Computed values

| formula | symmetry | system | theory | remark | result | measured |
|---|---|---|---|---|---|---|
| BaCdPF | P4/nmm | - | HSE06+D3 | - | heat of formation -2.0 eV per atom | - |
| Ag4Ga3Al(SO4)8 | C2/m | - | r²SCANh | - | density 4.06 g/cm³; formation energy with respect to competing phases 1 meV/atom | - |
| Pr6SiP4 | Cmcm | - | r²SCAN+rVV10 | - | bulk modulus B0 71 GPa | - |
| KMg5Sn2 | R-3m | (0001) surface, slab: large | RPBE | relaxed again to a volume 8% larger than its try's | DFT (RPBE) adsorption energy for Cl* -2.02 eV; E_ads of OH (RPBE) -1.13 eV; energy of adsorption of Cl minus that of OH using the Hammer–Hansen–Nørskov revised PBE (RPBE) functional -0.89 eV | - |
| Zr₃₆VGe₁₇N₁₈ | P-6m2 | - | r²SCAN | - | density 7.00 g/cm³; formation energy with respect to competing phases 164 meV/atom; cohesive energy 6.28 eV per atom; DOS(EF) 0.39 per eV per atom | - |
| BaZr(AsO4)2 | C2/m | start: r²SCAN | GW (G₀W₀@r²SCAN) | - | calculated band-gap energy 6.9 eV | - |
| tungstic oxide (WO₃) | P2₁/c | start: r²SCAN | GW (G₀W₀@r²SCAN) | - | calculated band-gap energy 3.3 eV | WO3 (monoclinic): band gap = 2.6 eV (approximate value) |
| CaAl₅(10-12) slab | P6/mmm | - | r²SCAN+rVV10 | - | work function 3.9 eV | - |
| olivine-type Mg₂SiSe₄ | - | start: r²SCAN | GW (G₀W₀@r²SCAN) | - | calculated band-gap energy 3.9 eV | - |
| MgIn₂Ge₃Te₂ | C2 | V_Te× | r²SCAN | - | change in net magnetic moment per vacancy 0.00 μ_B | - |
| Sc₂Ta₃Ge₄ | Pnma | - | r²SCAN | - | modulus of rigidity (G) 93 GPa; Young's modulus E 232 GPa | - |
| Ce3CuSi2 | Pnma | - | r²SCAN+rVV10 | - | sphericity of the Wulff shape 0.94 | - |